Computed values

Formula, System, Theory, Remark, Result
low-cristobalite SiO2 (101) facet carrying trimethylsilyloxy groups at 2.4/nm² and OH at 2.4/nm², "C atom (in a molecule with no bond to the surface; bonded to 2 H and 2 C) of intact adsorbed (3-aminopropyl)triethoxysilane, at a coverage of 0.61/nm²", PBEsol ΔSCF on r2SCAN+rVV10 geometries, not checked against measurements; one of several forms of this termination, core-level C 1s binding-energy shift (relative to C bonded to 2 H and 2 C in gaseous APTES) -0.54 eV
fluorinated m-HfO2(-111) slab with 18.3 F atoms per nm² of surface, "C atom (bonded to 3 H and S) of intact adsorbed MeSH, at a coverage of 0.76/nm²", PBEsol ΔSCF on r2SCAN+rVV10 geometries, "not checked against measurements; the surface is metastable, as it has a lower form; a bond of the surface opens", core-level C 1s binding-energy shift (relative to C bonded to 3 H and S in gaseous MeSH) -0.14 eV